Formula	Space group	Case	Method	Remark	Result
alpha-aluminum oxide	-	Cl–Ca complex ($\mathrm{Cl_{O}}$–$\mathrm{Ca_{Al}}$), minimum-energy configuration at every charge state	DFT (r2SCAN)	the supercell may bias an open shell's anisotropy; not checked against measurements	lowest principal value of the defect elastic dipole, q = +2, Fermi energy at the valence-band maximum (expansion positive) 28.3 eV; elastic dipole P$_{mid}$ (intermediate eigenvalue, positive for outward expansion of the crystal), charge +2, E$_{F}$ = VBM 36.5 eV; most positive principal value of the elastic dipole tensor for charge state +2, Fermi level pinned at the VBM (positive for an expansive defect) 50.6 eV
interstitial F in a heterostructure of monoclinic HfO$_{2}$(010) between TiN(001) electrodes carrying 7.5 extra O per square nanometre	-	at a depth of 2.4 Å into the electrode from interface 1, 9.4×10¹³ cm⁻²	DFT (PBEsol)	one site in one model; the defect moves or rebonds away from this site	charge state of the F atom by Bader charge partitioning -0.85 e
structurally amorphous Ru$_{48}$Si$_{12}$N$_{40}$	-	prepared by the melt-quenching technique	DFT (PBEsol)	some light atoms bonded to each other; not fully relaxed; a learned potential made the glass	typical Si–Si NN distance 3.00 Å; typical nearest-neighbour distance from Si to N 1.75 Å; typical nearest-neighbour distance from Si to Ru 2.39 Å; typical N–N NN distance 2.66 Å; typical nearest-neighbour distance from N to Ru 1.95 Å; typical Ru–Ru NN distance 2.61 Å
bare TiSi$_{2}$ (001) substrate (C54 phase)	-	C atom (in C8H24N4Ta; bonded to 3 H and N; one of 7 alike) of reacted Ta(NMe2)5 (split into C8H24N4Ta (on Si and Ti) and C2H6N (on Ti)), coverage = 0.64/nm2	RPBE ΔSCF on r2SCAN+rVV10 geometries	not checked against measurements; the thin slab distorts; the surface is metastable, as it has a lower form; other products may be lower	C 1s XPS chemical shift vs. C bonded to 3 H and N in gas-phase Ta[N(CH3)2]5 (adsorbate-free surface work function added) -1.40 eV
IrH(PF$_{3}$)$_{4}$ on NH-precovered Ir(111) (5.6 NH/nm²)	-	simulation cell of 1.61 nm² in the surface plane	r2SCAN+rVV10//rev-vdW-DF2	the same calculation in rev-vdW-DF2 missed its lab check on clean surfaces; the layer has a lower arrangement that the search missed; the search may have missed a lower arrangement of the layer	ΔE$_{ads}$ (negative for stable adsorption) -1.03 eV
Mo/o-HfO$_{2}$/Mo stack in short circuit ((001)-oriented Pca2_1 film, (110)-oriented metal)	-	8 cation planes thick, bcc Mo strained to fit the film, abrupt single-domain model, polarization counted from cubic fluorite, with 1 O removed for each outermost cation at its top interface, polarized away from the top interface	PBEsol on r2SCAN+rVV10 geometries	not checked against measurements; an energy is sensitive to the k-mesh; includes any change in the interface's reconstruction	O extraction energy from the stoichiometric interface (μ$_{O}$ from O$_{2}$ at 0 K, no correction applied) 4.27 eV per O removed
8-formula-unit SrTiO$_{3}$ perovskite supercell with 4 Nd substituted for Sr and 4 Al for Ti	-	a single unstressed quasirandom cell of Cc symmetry, pseudocubic lattice parameters a ≤ b ≤ c	DFT (PBEsol)	the same calculation in r2SCAN+rVV10 missed its lab check; omits the quantum motion that keeps real SrTiO3 non-polar	frequency of the soft mode polarized along a 156 cm^-1; wavenumber of the soft transverse optical phonon polarised along b 142 cm^-1; frequency of the c-polarised soft phonon 142 cm^-1; relative contribution of the soft mode to the lattice dielectric constant along a 0.16; b-axis soft-mode contribution normalized to the b-axis ionic dielectric constant 0.29; Δε$_{soft}$/ε$_{ion}$ along c 0.29
bare W(110)	-	one impact of a neutral 5 eV O atom, incident along the normal, on a line that passes 0.87 Å from W at the top and 0.84 Å from W 2.1 Å below the top, slab at 0 K, at the moment of the greatest force on the projectile	PBEsol on r2SCAN geometries	not checked against measurements; one trajectory, not a mean	potential energy change ΔE$_{pot}$ from the resting slab and far-off projectile 0.47 eV
the product complex of the gas-phase ligand exchange WO(CH3)Cl3 + Al(CH3)3 → WO(CH3)2Cl2 + Al(CH3)2Cl	-	singlet	ωB97X-D3(BJ)	-	r_Al–Cl (bond formed during the reaction) 2.27 Å; Al–Cl Mayer BO (bond made in the reaction) 0.68
NO adsorbate on the clean (111) surface of aluminum	-	coverage 0.91 per nm², reacted: split into N (on Al) and O (on Al), 1 N-O bond opened	RPBE	the same calculation in r2SCAN+rVV10 missed its lab check; other products may be lower	reactive adsorption energy relative to the gas-phase molecule (negative = exothermic) -6.10 eV
hexagonal gallium(III) nitride	P6$_{3}$mc, No. 186	primary knock-on gallium atom, wz structure, 4 N nearest neighbours, 192 atoms at 0 K, kick direction [-0.52 1 -0.48 0.13], angular offset 41° from a neighbour bond, impact parameter 0.5 Å relative to the Ga atom 3.2 Å along the path	r2SCAN molecular dynamics	-	peak kinetic energy of the most energetic secondary recoil for a primary recoil of 11.9 eV 2.0 eV; peak kinetic energy of the most energetic secondary recoil for a primary recoil of 14.3 eV 2.7 eV; peak kinetic energy of the most energetic secondary recoil for a primary recoil of 17.2 eV 3.6 eV; peak kinetic energy of the most energetic secondary recoil for a primary recoil of 20.6 eV 4.8 eV; peak kinetic energy of the most energetic secondary recoil for a primary recoil of 24.8 eV 6.3 eV; peak kinetic energy of the most energetic secondary recoil for a primary recoil of 29.7 eV 8.3 eV
Y$_{2}$O$_{3}$ in non-crystalline form	-	one triplet O2 molecule	r2SCAN on r2SCAN+rVV10 geometries	not checked against measurements; a learned potential made the glass; the search can miss sites where the gas takes an electron or reacts; for the intact gas, which may also react with the glass; may be too low, as a cell with no path isn't counted; in some cells the gas reacts beyond the saddle, or the gas is partly an ion, which semilocal DFT favours, or some of the gas's spin passes to the glass, or a lower path may be missing, or the top is approximate, as no saddle converged, or counted from a lower form of the glass, or one of the path's saddles is unconfirmed, so the barrier may be too low, or the barrier is only a lower bound for its path	energy barrier for permeation from the gas phase to the highest saddle point on the most favourable path through the glass, median across 3 simulation cells 2.82 eV
gaseous BCl2(NMe3)	-	name: dichloro(trimethylamine)boron	G0W0@ωB97X-D3(BJ)//ωB97X-D3(BJ)	not checked against measurements	vertical ionization energy from occupied level 13 (counted from the HOMO, degenerate levels as one) 15.5 eV; vertical ionization energy from occupied level 14 (counted from the HOMO, degenerate levels as one) 15.5 eV; vertical ionization energy from occupied level 15 (counted from the HOMO, degenerate levels as one) 17.3 eV; vertical ionization energy from occupied level 16 (counted from the HOMO, degenerate levels as one) 18.5 eV; vertical ionization energy from occupied level 17 (counted from the HOMO, degenerate levels as one) 21.6 eV; vertical ionization energy from occupied level 18 (counted from the HOMO, degenerate levels as one) 24.1 eV
the aqueous cleavage of the Al-P bond of Al(OH)2(H2O)-PH2 (a cluster model of AlP) by HF	-	3 further explicit waters, etchant at 1 mol/L, a path on which the metal first binds the new group	ωB97M-V/SMD//B3LYP-D4	this method missed its lab check; no saddle was found, so a constrained structure stands in for it; includes the metal's uptake of water; the metal may hold too few waters	ΔG(separated reactants → Al-P cleavage TS3) at 25 °C -99.5 kJ/mol
bilayer of a-HfO$_{2}$ on top of a-In$_{2}$O$_{3}$	-	Hf atom (bonded to 5 O at 1.89 to 2.17 Å; 3.2 Å from the defect's centre; 2.2 Å into the amorphous HfO2 from the interface) at an O vacancy with 2 La in place of 2 Hf beside it (charge +2; 1.5 Å into the amorphous HfO2 from the interface) in a stack	HSE06 ΔSCF	atoms' shifts narrowly missed their lab check; one small model of the interface; includes a wider rearrangement of the stack; the frozen core made Hf's shifts 21% too large in test molecules	Hf 4f XPS peak shift toward higher binding energy from the average position inside the amorphous HfO$_{2}$ before the defect is introduced 0.04 eV
aqueous conversion of [Ta(C6H5O3)(OH)4] (distorted octahedral, singlet, ligand bound by 1 carbonyl O and 1 phenolic O) to [TaO(C6H5O3)(OH)2] (square pyramidal, singlet, ligand bound by 1 carbonyl O and 1 phenolic O)	-	balanced by liquid water; ligand, in any protonation state: maltolate	r2SCAN-D4/SMD//B3LYP-D4 with no outer waters	not checked against measurements	standard Gibbs energy change at 25 °C 19.3 kJ/mol
cubic nickel	Fm$\bar{3}$m, No. 225	freestanding 3 nm thick membrane with (111) surface orientation, made, 15-atomic-layer-thick film	DFT (PBEsol)	this method missed its lab check on elements' work functions	electron work function 5.22 eV
the gas-phase protolysis Pt(CH3)2(cod) + PH3 → Pt(CH3)(PH2)(cod) + CH4	-	cod: 1,5-cyclooctadiene	transition-state theory with Eckart tunneling on PBE0-D3(BJ)//ωB97X-D3(BJ)	the same calculation in ωB97M-V missed its lab check on rates	log10 of the high-pressure-limit rate constant (cm³ molecule⁻¹ s⁻¹) at 100 °C -27.3; log10 of the high-pressure-limit rate constant (cm³ molecule⁻¹ s⁻¹) at 200 °C -24.6; log10 of the high-pressure-limit rate constant (cm³ molecule⁻¹ s⁻¹) at 300 °C -22.8; log10 of the high-pressure-limit rate constant (cm³ molecule⁻¹ s⁻¹) at 400 °C -21.5
m-hafnia	-	W–C complex ($\mathrm{W_{Hf}}$–$\mathrm{C_{O}}$), charge -2, spin 1, on the O site with 4 Hf at a mean 2.20 Å, about C1 symmetry, nucleus: Hf with 7 O at 2.02 to 2.31 Å, 3.29 Å from the atom with the most spin	r2SCAN on HSE06 geometries	hardly checked against measurements for such a metal; the isotropic part lacks core polarization	A$_{iso}$(¹⁷⁷Hf) 6.74 MHz; ¹⁷⁷Hf dipolar HFC A$_{dip}$ (A∥ = A$_{iso}$ + 2A_dip) 0.15 MHz
silicon	-	Te–Al complex ($\mathrm{Te_{Si}}$–$\mathrm{Al_{Si}}$), charge 0, spin 1/2, about C3v symmetry, nucleus: Si with 4 Si at 2.36 Å, 4.49 Å from the atom with the most spin, mean of 3 alike	r2SCAN on HSE06 geometries	the cell is far too small for this state	net unpaired spin inside the atomic Voronoi polyhedron 0.003 electrons
bare RuAl(110)	-	ordered monolayer of the thiol C11H24S (R-SH → RS* + ½ H2, R = undecyl), 5.32 molecules per nm², 2 per cell	r2SCAN+rVV10 on rev-vdW-DF2 geometries	not checked against measurements; r2SCAN+rVV10's magnetism here may be an artefact	per-molecule reaction energy ΔE$_{r}$ (from the uncoated surface and gaseous reactant, ΔE$_{r}$ < 0 favorable) -2.95 eV; bare-substrate work function 4.81 eV
p(2×2) asymmetric-dimer phase of bare Ge(100)	-	band of the antisymmetric N-C stretch of CH3 bonded to N (mixed with the rock of CH3 bonded to N; the lower in wavenumber of 2 such; one mode per cell) at the reacting site after the step Hf(NMe2)4 → Hf(NMe2)3* + NMe2*, lateral cell size 1.3 nm²	DFT (PBEsol)	another conformer than in r2SCAN+rVV10; the product may have lower forms	d$_{avg}$ of the bonds involved in the stretching mode 1.465 Å
NH/TiN(111) (1 ML, bulk-continuation N sites)	-	surface Ti atom (bonded to 3 N, and to 2 O of the adsorbate; 0.8 Å above the adsorbate-free surface's top heavy atom) beside intact adsorbed O2, coverage = 1.08/nm2	PBEsol ΔSCF on r2SCAN+rVV10 geometries	its lab check passed, but had no case like this; an idealized termination; a bond of the surface opens	Ti 2p3/2 CLS relative to the substrate component 0.67 eV
gallium(III) phosphide	-	O–Mg complex ($\mathrm{O_{P}}$–$\mathrm{Mg_{Ga}}$), charge 0, atom: P with 3 Ga at 2.32 to 2.35 Å and 1 Mg at 2.52 Å, 2.5 Å from the defect	DFT (r2SCAN)	-	ground-state Bader charge of P -1.02 e; Bader charge difference Δq of P (defective minus pristine crystal) -0.22 e
HF-induced Si-H bond rupture in the SiH$_{2}$(GeH$_{3}$)-H cluster of SiGe, with H$_{3}$O⁺, in water	-	1 M pre-complexed etchant, +3 explicit H2O, direct reaction, no adduct formed	LC-ωPBE-D3(BJ)/SMD//B3LYP-D4	this method missed its lab check	activation free energy at 25 °C (largest rise from the reactants or any earlier minimum) 99.7 kJ/mol; log10 of the pseudo-first-order Eyring rate constant per bond in s⁻¹ at 25 °C and 1 mol/L preassociated etchant -4.7
hydroxylated monoclinic ZrO2(001), with 7.5 bridging OH per nm²	-	N atom (in C8H26HfN4; bonded to 2 C and Hf; one of 2 alike) of reacted Hf(NMe2)4 (turned into C8H26HfN4 (with H2 from the slab, on O)), coverage 0.93 per nm²	r2SCAN ΔSCF on r2SCAN+rVV10 geometries	its lab check passed, but had no case like this; other products may be lower	N 1s binding energy (referenced to the vacuum level of the adsorbate-free surface, calibrated to one measured line) 402.65 eV
Si2H6 adsorbed on α-cristobalite SiO2(101) with 4.9 F per nm²	-	coverage 0.61 per nm², intact	r2SCAN+rVV10	-	energy cost of deforming the surface to its adsorbed geometry 0.00 eV; ΔE$_{def}$ of the adsorbate 0.01 eV; interaction energy of adsorbate and substrate frozen in their adsorbed geometries -0.32 eV; E$_{c}$^nl contribution to E$_{ads}$ -0.20 eV
amorphous In-Zn-O with In:Zn = 2:1	-	O atom (bonded to 2 In and 1 Zn; 2.85 Å from the defect) at interstitial H (charge -1; as H on metal; nearest metals Zn at 1.7 Å, In at 1.9 Å, Zn at 2.8 Å, Zn at 3.0 Å and Zn at 3.4 Å)	DFT (r2SCAN)	not checked against measurements; a learned potential made the glass; usually not the lowest form at this charge; includes a lasting rearrangement of the glass; without the cell's charged background, about 0.2 eV higher per unit of positive charge; with the core hole its sign may differ	O 1s BE shift (initial state only) vs. mean O BE of the defect-free film -0.61 eV; initial-state ΔBE(O 1s) vs. the same atom without the defect -0.21 eV
reaction of adsorbed MoO$_{2}$Cl$_{2}$ with adsorbed Al to give adsorbed MoO$_{2}$Cl and adsorbed AlCl on Mo(110) pre-covered with 14.3 Al atoms per nm²	-	simulation cell of 1.12 nm² in the surface plane	harmonic transition-state theory on optB88-vdW//rev-vdW-DF2	the same calculation in rev-vdW-DF2 missed its lab check on clean surfaces' barriers; it may split as it lands; the barrier may be too low, as DFT didn't follow the whole path; may be too fast, as any rise to the separated fragments isn't counted	200 °C forward rate constant per site at unit coverages, log10(k/s⁻¹) 7.4; 300 °C forward rate constant per site at unit coverages, log10(k/s⁻¹) 8.3; 400 °C forward rate constant per site at unit coverages, log10(k/s⁻¹) 9.0
Y at the (10$\bar{1}$1)[1$\bar{2}$10] symmetric tilt grain boundary of hcp Ru	-	solute concentration at the boundary of 1 atom/0.66 nm²	DFT (PBEsol)	only its sign in r2SCAN was checked against measurements	change in ideal work of separation per segregant atom, Rice-Wang thermodynamic model, segregant remaining at its as-fractured site (negative if embrittling) -2.44 eV
polar orthorhombic (Pca21) Hf0.5Zr0.5O2 with Y on 6.25% of the cation sites and W on 3.12% of the cation sites	-	stress-free, one quasi-random Zr15Hf14Y2WO64 cell, uniform polarization reversal with oxygen crossing the cation planes, through Pbcm	HSE06 on r2SCAN+rVV10 geometries	-	computed energy band gap (at the transition state) 3.90 eV
amorphous In-Ga-O with In:Ga = 1:2	-	O atom (bonded to 4 Ga; 3.60 Å from the defect) at interstitial H (charge +1; as a hydroxyl; nearest metals Ga at 2.3 Å, Ga at 2.7 Å, In at 2.7 Å, Ga at 2.8 Å and Ga at 2.9 Å)	HSE06 on r2SCAN geometries	such values missed their lab check; a learned potential made the glass; includes a lasting rearrangement of the glass	¹⁷O quadrupole coupling C_Q (eQV_zz/h) -3.59 MHz